## NbWMo2S8 in Pmm2, -3% biaxial strain in the (010) plane
GFN1-xTB (tight binding) results
remark: doubtful: it relaxed to a cell whose proportions differ from the given one's by over 8%
computed band gap: 0.00 eV